DFT results

orthorhombic LaOS(201) covered by zinc-blende ZnTe(110) by r2SCAN+rVV10 → W_sep 0.633 J/m2, d_min (film–substrate) 1.92 Å, interface dipole Δ 1.18 eV
tetragonal CrO2(101) covered by fcc Cu(111) by r2SCAN+rVV10 → W_sep 2.12 J/m2, d_min (film–substrate) 1.95 Å, contact potential difference (CPD) -1.20 eV
cubic BaSnO3(100) covered by fcc Al(100), lattice match 2 by r2SCAN+rVV10 (remark: this method failed a lab check: work of separation) → W_sep 2.21 J/m2
orthorhombic InGaN2(010) [wurtzite (10-10)] on rock-salt TmN(100) by r2SCAN+rVV10 with HSE06 band edges (remark: 4f levels left out) → valence band discontinuity ΔEv (positive if higher in InGaN2) -1.08 eV, conduction band discontinuity ΔEc (positive if higher in InGaN2) -0.424 eV
P63/mmc Ru(10-10) on I4/mmm Cs2HgO2(001) by r2SCAN+rVV10 → d_min (film–substrate) 2.03 Å, interface dipole Δ 3.27 eV
monoclinic ScTaO4(010) covered by orthorhombic Mg2SiO4(010) by r2SCAN+rVV10 → W_sep 1.78 J/m2, d_min (film–substrate) 1.91 Å, interface dipole Δ -0.103 eV
cubic LaN(100) covered by cubic LiBr(100) by r2SCAN+rVV10 → W_sep 0.716 J/m2, d_min (film–substrate) 2.47 Å, interface dipole Δ 2.02 eV
interface between Co(0001) and spinel-structured ZnGa2O4(001) by r2SCAN+rVV10 with HSE06 band edges → electron injection barrier 1.14 eV
Fd-3m LaPt2(100) on F-43m BeTe(100), fit 2 by r2SCAN+rVV10 (remark: this method failed a lab check: work of separation) → W_sep 2.20 J/m2
cubic InP(110) covered by cubic CoAl2O4(110) by r2SCAN+rVV10 → W_sep 1.17 J/m2, d_min (film–substrate) 2.15 Å, interface dipole Δ 0.0401 eV
Ge(100)/Y3Ge5 interface by r2SCAN with HSE06 band edges → electron injection barrier 0.395 eV, hole injection barrier 0.258 eV
rhombohedral KHoS2(0001) covered by trigonal La2O3(0001) by r2SCAN+rVV10 → W_sep 0.335 J/m2, d_min (film–substrate) 2.88 Å, interface dipole Δ 1.13 eV